Calculations on Mg4Hg2SeTe5 [P3m1, No. 156] with PET-OMat-S (machine-learned potential) yield a volume of 34.2 Å³/atom.
Calculations on BaCuZn3 [I4mm] with HSE06 yield an energy of formation of -0.11 eV/atom.